{"compound": "C13H17NOS", "space_group": "P-1, No. 2", "method": "r²SCAN with spin–orbit coupling", "energy separation of the spin-split valence bands [meV]": 0.00, "spin-splitting coefficient α_VB [eV Å]": 0.00, "conduction-band spin splitting [meV]": 0.00, "spin-splitting parameter α of the conduction band [eV Å]": 0.00}
{"compound": "Hf4GaC2", "space_group": "Cmcm, No. 63", "method": "r2SCAN", "C11 [GPa]": 338, "C12 [GPa]": 116, "C13 [GPa]": 95.2, "C22 [GPa]": 289, "C23 [GPa]": 114, "C33 [GPa]": 304}
{"compound": "Ag2SnF7", "space_group": "C2/c, No. 15", "method": "r2SCAN", "electron mass 9° off the a-axis [m_e]": 3.8, "effective mass of electrons along the crystallographic b axis [m_e]": 8.4, "m_e* at 9° from the ab-plane normal [m_e]": 46}
{"compound": "Be4Te3Se", "space_group": "P-4m2, No. 115", "method": "r2SCAN", "B_0 [GPa]": 63}
{"compound": "Li4Mn3Fe3Sb2O16", "space_group": "P1, No. 1", "method": "HSE06", "computed bandgap [eV]": 2.4}
{"compound": "Rb3Y2PaS6", "space_group": "C2/m", "method": "r²SCAN+rVV10", "resistivity × MFP, worst axis [×10⁻¹⁶ Ω m²]": 192}
{"compound": "Mn3WO6", "space_group": "R-3, No. 148", "method": "r²SCAN+U", "number of electrons in occupied 3d states per Mn atom": 5.2, "barycentre of the filled part of the Mn 3d band referenced to the valence band edge E_v [eV]": -2.49, "number of electrons in occupied 5d states per W atom": 3.0, "barycentre of the filled part of the W 5d band referenced to the valence band edge E_v [eV]": -5.77, "number of electrons in occupied 2p states per O atom": 5.1, "barycentre of the filled part of the O 2p band referenced to the valence band edge E_v [eV]": -3.90}
{"compound": "MgAgAu4Zn2", "space_group": "R-3m", "method": "r2SCAN", "ε_1 at 633 nm": -15, "ε″(633 nm)": 10}
{"compound": "Ba2SrIn2Sb4", "space_group": "C2/m", "method": "r²SCAN+rVV10", "shortest In–Sb distance [Å]": 2.81, "shortest Sr–Sb distance [Å]": 3.35, "shortest Ba–Sb distance [Å]": 3.54}
{"compound": "NaTl3Pa2Te6", "space_group": "C2/m, No. 12", "method": "r²SCAN+rVV10", "shortest Pa–Te distance [Å]": 2.94, "shortest Na–Te distance [Å]": 3.20, "shortest Tl–Te distance [Å]": 3.37}
{"compound": "MnRuIr2", "space_group": "I4/mmm", "method": "r2SCAN", "bare plasma frequency ω_pl [eV]": 5.12, "v_F,rms [×10⁵ m/s]": 4.34, "product of resistivity and mean free path [×10⁻¹⁶ Ω m²]": 8.87, "minimum plasma frequency [eV]": 2.88, "Drude plasma energy (maximum over directions) [eV]": 5.93, "resistivity–mean free path product along the best axis [×10⁻¹⁶ Ω m²]": 6.70}
{"compound": "GdIr4B4", "space_group": "P42/n, No. 86", "method": "r2SCAN", "nearest-neighbour spacing d(B–B) [Å]": 1.85, "shortest Ir–B distance [Å]": 2.08, "shortest Gd–B distance [Å]": 2.88}
{"compound": "Fr2IF", "space_group": "P4/nmm, No. 129", "method": "HSE06", "computed minimum direct energy gap [eV]": 4.66, "bandgap calculated with spin–orbit coupling (SOC) [eV]": 4.27, "computed minimum direct band gap with spin-orbit coupling [eV]": 4.27}
{"compound": "WMoB2", "space_group": "I-4m2", "method": "r2SCAN", "enthalpy of formation [eV per atom]": -0.5}
{"compound": "NbCoRu2", "space_group": "P4/mmm, No. 123", "method": "r2SCAN", "bare plasma frequency ω_pl [eV]": 5.41, "v_F,rms [×10⁵ m/s]": 4.15, "product of resistivity and mean free path [×10⁻¹⁶ Ω m²]": 7.66, "minimum plasma frequency [eV]": 5.15, "Drude plasma energy (maximum over directions) [eV]": 5.89, "resistivity–mean free path product along the best axis [×10⁻¹⁶ Ω m²]": 6.24}
{"compound": "Dy2Pd2In", "space_group": "P4/mbm, No. 127", "method": "r2SCAN", "B_0 [GPa]": 94}
{"compound": "GaV2O5", "space_group": "P-1", "method": "r²SCAN+U", "G-modulus [GPa]": 91.0, "Young's modulus (Y) [GPa]": 239, "transverse contraction ratio": 0.31, "ρ [g/cm3]": 5.09, "K [GPa]": 209, "universal anisotropy index (5G_V/G_R + K_V/K_R − 6)": 0.47}
{"compound": "EuYbHg2Bi4", "space_group": "I4mm, No. 107", "method": "r²SCAN+rVV10", "bare plasma frequency ω_pl [eV]": 2.80, "v_F,rms [×10⁵ m/s]": 4.28, "product of resistivity and mean free path [×10⁻¹⁶ Ω m²]": 30.0, "minimum plasma frequency [eV]": 2.07, "Drude plasma energy (maximum over directions) [eV]": 3.10, "resistivity–mean free path product along the best axis [×10⁻¹⁶ Ω m²]": 26.0}
{"compound": "Hf2Pd3", "space_group": "Cmcm, No. 63", "method": "r2SCAN", "imaginary part of the interband dielectric function at 0.5 eV": 43, "imaginary part of the interband dielectric function at 0.75 eV": 43, "imaginary part of the interband dielectric function at 1 eV": 30, "imaginary part of the interband dielectric function at 1.25 eV": 17, "imaginary part of the interband dielectric function at 1.5 eV": 8.0, "imaginary part of the interband dielectric function at 2 eV": 8.0}
{"compound": "CaGa6Se10", "space_group": "C2, No. 5", "method": "r²SCAN+rVV10", "n-type DOS effective mass [m_e]": 0.21, "effective density of states in the conduction band at 300 K [cm⁻³]": 2.4e+18, "energy separation to the next conduction band [eV]": 0.57, "effective mass (holes) [m_e]": 2.8, "m*_DOS,h [m_e]": 3.3, "effective valence band density of states (300 K) [cm⁻³]": 1.5e+20}
{"compound": "HfTi4Rh", "space_group": "C2/m", "method": "r2SCAN", "logarithmic derivative of the magnetic moment with respect to volume": 3.36, "K [GPa]": 133}
{"compound": "GaBi", "space_group": "Fmmm", "method": "r²SCAN+rVV10", "average atomic basin volume of gallium from Bader analysis [Å3]": 19.4, "average atomic basin volume of bismuth from Bader analysis [Å3]": 32.0}
{"compound": "Zr4O", "space_group": "Cmce, No. 64", "method": "r2SCAN", "B_0 [GPa]": 124}
{"compound": "RbKNa2Te2", "space_group": "P4mm, No. 99", "method": "r²SCAN+rVV10", "mean Bader effective charge Q_B of Rb [e]": 0.76, "mean Bader effective charge Q_B of K [e]": 0.80, "mean Bader effective charge Q_B of Na [e]": 0.81, "mean Bader effective charge Q_B of Te [e]": -1.58}
{"compound": "MnFeGaO4", "space_group": "Imma, No. 74", "method": "r²SCAN+U shifted to the HSE06 gap", "computed optical absorption onset relative to E_g [eV]": 0.22, "E_onset (direct absorption, α = 10/μm) [eV]": 3.01, "optical absorption coefficient for vertical transitions at a wavelength of 589 nm [per μm]": 0.00, "photovoltaic efficiency limit of a 0.5 μm film from direct optical transitions [%]": 13.0}
{"compound": "TlNbF6", "space_group": "R-3, No. 148", "method": "r2SCAN", "number of electrons in occupied 2p states per F atom": 5.5, "barycentre of the filled part of the F 2p band referenced to the valence band edge E_v [eV]": -2.73}
{"compound": "Li4Ca3Sn2N6", "space_group": "C2/m, No. 12", "method": "r²SCAN shifted to the HSE06 gap", "589 nm refractive index for polarization 40° off the c-axis": 2.34, "n_b(589 nm)": 2.48, "refractive index at 589 nm in a direction 36° from the a axis": 2.49}
{"compound": "Sr2YNi2AlO7", "space_group": "Ima2, No. 46", "method": "r²SCAN+U", "E_hull [meV atom⁻¹]": 54, "ρ [g/cm3]": 5.17}
{"compound": "TaNb3Ga2B2", "space_group": "P3m1, No. 156", "method": "r2SCAN", "DOS at the Fermi level (SOC included) [per eV per atom]": 0.24}
{"compound": "Mg3Rh2PtZn3", "space_group": "P-62m, No. 189", "method": "r2SCAN", "unscreened Drude ħω_p [eV]": 5.05, "lowest principal unscreened plasma frequency [eV]": 4.95, "lowest plasmon energy [eV]": 10.72, "Q_LSP (−ε′/ε″) at 633 nm": 0.28, "total solar absorptance of an opaque surface [%]": 38, "luminous transmittance T_lum for a 10 nm thin film [%]": 30}
{"compound": "BaAgScTe2Se", "space_group": "Cmcm", "method": "r²SCAN+rVV10", "ratio of bulk modulus to shear modulus": 1.79, "longitudinal wave velocity [km s⁻¹]": 3.69, "transverse wave speed c_T [km s⁻¹]": 2.09, "average sound velocity [km s⁻¹]": 2.32, "Debye temperature θ_D [K]": 227, "minimum phonon thermal conductivity [W/m·K]": 0.47}
{"compound": "Ag3Sn", "space_group": "Pmm2, No. 25", "method": "r2SCAN", "average atomic basin volume of silver from Bader analysis [Å3]": 18.4, "average atomic basin volume of tin from Bader analysis [Å3]": 20.9}